Computed values

compound  case  theory  remark  result
asymmetric 52.2° grain boundary (5 -11 3)/(-5 -9 7) (Σ31) in fcc Rh  -  r2SCAN + Landauer transport  this method missed its lab check  areal resistance 0.396 fΩ m²; ⟨R⟩ for electrons impinging from the (5 $\bar{1}$1 3) grain 48.8 %; ⟨R⟩ for electrons impinging from the ($\bar{5}$ $\bar{9}$ 7) grain 46.7 %; Landauer–Büttiker conductance per unit area 1.206 ×10¹⁵ S/m²
hcp Zr (30$\bar{3}$2)[1$\bar{2}$10] symmetric tilt boundary  -  LAK + Landauer transport  the same calculation in r2SCAN missed its lab check; a lower structure may exist; may depend on the cell's size  areal resistance 2.21 fΩ m²; mean reflection coefficient for electrons 51.5 %; Landauer–Büttiker conductance per unit area 0.2332 ×10¹⁵ S/m²
[1$\bar{1}$0]-tilt symmetric (112) grain boundary in WSi$_2$ (C11b structure)  -  PBEsol + SOC + Landauer transport  the same calculation in r2SCAN missed its lab check on pure metals' clean boundaries; sensitive to the cell, as the crystal has few channels  areal resistance 10.2 fΩ m²; mean reflection coefficient for electrons 61.1 %; Landauer–Büttiker conductance per unit area 0.05978 ×10¹⁵ S/m²
C54 TiSi2(001) / CsCl-type IrAl(110) junction  stack reads bottom to top, 5-to-8 surface-cell matching with strain ≤ 1.2%, crystal-to-crystal rotation of close-packed rows 23°, lattice constants a < b < c  PBEsol + Landauer transport  the same calculation in r2SCAN missed its lab check on sharp joins of pure metals; an idealized interface  areal resistance 5.78 fΩ m²; ⟨R⟩ for electrons incident from the bottom TiSi$_2$ 77.0 %; mean electron reflection probability for incidence from the upper IrAl 62.6 %; Landauer–Büttiker conductance per unit area 0.1207 ×10¹⁵ S/m²
bcc Mo(110) / D513 Pd2Al3(11-20) junction  stacking from bottom to top, 11:2 coincidence cell, strain ≤ 0.6%, close-packed rows rotated by 8° from one crystal to the next  LAK + Landauer transport  the same calculation in r2SCAN missed its lab check on sharp joins of pure metals; an idealized interface  areal resistance 2.44 fΩ m²; mean electron reflection probability for incidence from the lower Mo 76.8 %; mean electron reflection probability for incidence from the upper Pd$_2$Al$_3$ 50.5 %; Landauer–Büttiker conductance per unit area 0.2607 ×10¹⁵ S/m²
fcc Ag/fcc Cu (111) interface  stacking from bottom to top, 3:4 coincidence cell, strain ≤ 0.3%, close-packed rows rotated by 30° from one crystal to the next  r2SCAN + Landauer transport  this method missed its lab check; an idealized interface  areal resistance 0.248 fΩ m²; mean electron reflection probability for incidence from the lower Ag 9.59 %; mean electron reflectance for downward incidence from the upper Cu 29.4 %; Landauer–Büttiker conductance per unit area 0.7842 ×10¹⁵ S/m²
the (10-15)[1-210] symmetric tilt grain boundary in hcp Hf  -  PBEsol + Landauer transport  the same calculation in r2SCAN missed its lab check  areal resistance 2.94 fΩ m²; mean reflection coefficient for electrons 63.7 %; Landauer–Büttiker conductance per unit area 0.2170 ×10¹⁵ S/m²
Si-terminated fluorite NiSi2(111) / C11b WSi2(110) junction  layers bottom-up, 4:3 surface cells, max. strain 1.6%, close-packed directions parallel  LAK + Landauer transport  the same calculation in r2SCAN missed its lab check on sharp joins of pure metals; an idealized interface; sensitive to the cell, as the crystal has few channels  areal resistance 6.69 fΩ m²; ⟨R⟩ for electrons incident from the bottom NiSi$_2$ 83.2 %; mean electron reflection probability for incidence from the upper WSi$_2$ 33.3 %; Landauer–Büttiker conductance per unit area 0.08709 ×10¹⁵ S/m²
the fcc Ir(111) / CsCl-type IrAl(110) junction  listed from the bottom up, matched at 15:8 surface cells, strained by up to 1.9%, close-packed rows parallel  PBEsol + Landauer transport  the same calculation in r2SCAN missed its lab check on sharp joins of pure metals; an idealized interface  areal resistance 4.14 fΩ m²; mean electron reflection probability for incidence from the lower Ir 91.0 %; mean electron reflection probability for incidence from the upper IrAl 49.3 %; Landauer–Büttiker conductance per unit area 0.1695 ×10¹⁵ S/m²
hcp Ti (11$\bar{2}$1)[1$\bar{1}$00] symmetric tilt boundary  -  PBEsol + Landauer transport  the same calculation in r2SCAN missed its lab check; a lower structure may exist  areal resistance 1.94 fΩ m²; mean reflection coefficient for electrons 55.3 %; Landauer–Büttiker conductance per unit area 0.2849 ×10¹⁵ S/m²
heterostructure of two (110)-oriented body-centered cubic tungsten leads separated by 4 atomic planes of (001)-oriented TiN in the rock-salt structure  bottom-to-top order, 15:12:15 commensurate interface supercell (surface cells per layer), max. strain 2.2%, layer-to-layer twist of close-packed rows 8°, then 8°  r2SCAN + Landauer transport  this method missed its lab check on sharp joins of pure metals; an idealized interface  areal resistance 2.67 fΩ m²; mean reflection coefficient for electrons 68.0 %; Landauer–Büttiker conductance per unit area 0.2552 ×10¹⁵ S/m²
the asymmetric 19.1° tilt grain boundary about [111], (-1 5 -4)/(-1 2 -1) in fcc Cu  -  r2SCAN + Landauer transport  this method missed its lab check; a lower structure may exist; may depend on the cell's size; may not be converged  areal resistance 0.147 fΩ m²; ⟨R⟩ for electrons impinging from the ($\bar{1}$ 5 $\bar{4}$) grain 15.7 %; ⟨R⟩ for electrons impinging from the ($\bar{1}$ 2 $\bar{1}$) grain 13.2 %; Landauer–Büttiker conductance per unit area 0.9808 ×10¹⁵ S/m²